DFT results

monoclinic Sr<sub>2</sub>TmTaO<sub>6</sub> (P2<sub>1</sub>/c) by r²SCAN -> second-order elastic constant C<sub>11</sub> 259 GPa, second-order elastic constant C<sub>12</sub> 118 GPa, second-order elastic constant C<sub>13</sub> 96.6 GPa, second-order elastic constant C<sub>22</sub> 262 GPa, second-order elastic constant C<sub>23</sub> 85.2 GPa, second-order elastic constant C<sub>33</sub> 287 GPa
orthorhombic SrEuHf<sub>2</sub>O<sub>6</sub> (Cmmm) by r²SCAN -> largest on-site spin moment (sphere-integrated) 6.79 μB